{"compound": "Pb2CdS3", "space_group": "Imm2", "method": "HSE06 hybrid DFT", "calculated direct gap E_g,dir [eV]": 1.732}